PBEsol predicts that Si substituting for Ga (site 3 of 4) in In3Ga4P5As2 (R3m) (1 in 12) (remark: doubtful: it relaxed to a cell whose proportions differ from the given one's by over 8%) has a substitution energy of 1.15 eV.
HSE06 predicts that Al at the Ga position (site 3 of 4) in ordered In0.5Ga0.5P0.375As0.625 (P3m1) (sublattice concentration 1/12) (remark: doubtful: it includes the strain energy of another functional's geometry) has a substitution energy of -0.36 eV.
PBEsol predicts that Al substituting for Ge in GaGe2Bi (I-42d) (1 in 16) has a substitution energy of 0.31 eV.
SevenNet-l3i5 (machine-learned potential) gives Zn at the Al position (next to 3 Al, 8 Ru and 3 Ti) in Ti2Ru4PtAl3 (Cm) (sublattice concentration 1/9) a substitution energy of 1.38 eV.
PET-OMat-S (machine-learned potential) predicts that In substituting for Sn (site 2 of 2) in MgSn4Te5 (C2/m) (1 in 12) has a substitution energy of -0.06 eV.
r2SCAN+rVV10 gives Sn at the Ga position (next to 8 Ga, 2 Mg and 2 Zn) in ordered Mg0.5Zn0.5Ga3 (P4/mmm) (sublattice concentration 1/24) (remark: doubtful) a substitution energy of 0.30 eV.
PET-OMat-S (machine-learned potential) predicts that Cd at the Al position in Y3CuAl3Si2 (P31m) (sublattice concentration 1/9) has a substitution energy of 0.41 eV.
PET-OMat-S (machine-learned potential) gives Co at the Pt position (next to 8 Cu and 4 Pt) in Pt5PdCu6 (P2/m) (sublattice concentration 1/10) a substitution energy of 0.67 eV.
PBEsol predicts that Ti at the Hf position (site 1 of 2) in Hf4C2SbAs (P-6m2) (sublattice concentration 1/16) has a substitution energy of 0.29 eV.
r2SCAN predicts that Sn substituting for Sb in a sheet of Cu2Sb2S5 (1 in 8) (remark: doubtful: the cells may differ in a second way, such as a distortion that only some of them made, so their differences needn't come from the stated change) has a substitution energy of -0.62 eV.
r2SCAN predicts that K substituting for Sr in BaSrMgTaO6 (F-43m) (1 in 4) has a substitution energy of 4.68 eV.
r2SCAN+rVV10 predicts that Si substituting for Ga (site 2 of 2) in CdGa4O7 (C2/c) (1 in 8) has a substitution energy of -1.30 eV.
LDA predicts that Cu at the Rh position (next to 12 Rh) in YRh7 (Fm-3m) (sublattice concentration 1/28) (remark: doubtful: it includes the strain energy of another functional's geometry) has a substitution energy of 0.86 eV.
PBEsol gives N at the C position (site 1 of 3) in Nb2V2C3 (R3m) (sublattice concentration 1/12) a substitution energy of -1.40 eV.
r2SCAN+D3(BJ)-ATM predicts that Cd at the In position (14-fold site) in Y5AgIn4 (P4/mmm) (sublattice concentration 1/16) has a substitution energy of 0.46 eV.
r2SCAN gives Ca substituting for Mg (site 1 of 4) in Mg9In2Al (P4/mmm) (1 in 36) a substitution energy of -0.05 eV.
mBEEF predicts that P substituting for C (next to 6 Nb) in Nb3WAl2C2 (P3m1) (1 in 8) (remark: doubtful: it includes the strain energy of another functional's geometry) has a substitution energy of 1.82 eV.
r2SCAN gives Pb substituting for Si (site 2 of 3) in La2Pt3SnSi4 (C222) (1 in 12) a substitution energy of 2.03 eV.
PET-OMat-S (machine-learned potential) predicts that Ga at the In position (site 3 of 3) in In6AlP7 (C2) (sublattice concentration 1/12) has a substitution energy of -0.28 eV.
vdW-DF-cx predicts that Hg at the Al position in VNi2Al (Fm-3m) (sublattice concentration 1/8) (remark: doubtful: it includes the strain energy of another functional's geometry) has a substitution energy of 1.67 eV.
r2SCAN predicts that Nb at the Ta position in a sheet of tantalum(IV) telluride (sublattice concentration 1/12) (remark: doubtful: the cells may differ in a second way, such as a distortion that only some of them made, so their differences needn't come from the stated change) has a substitution energy of -0.66 eV.
r2SCAN predicts that As at the Ge position (4-fold site) in La2Au4GaGe3 (C222) (sublattice concentration 1/9) has a substitution energy of 0.02 eV.
r2SCAN+rVV10+SOC predicts that N substituting for C (next to 4 Si) in Ti2Si3C5 (Imm2) (1 in 25) (remark: doubtful: it includes the strain energy of another functional's geometry) has a substitution energy of -1.63 eV.
r2SCAN+rVV10 gives Fe substituting for Pd in CoPdZn6 (P4/mmm) (1 in 4) a substitution energy of 1.09 eV.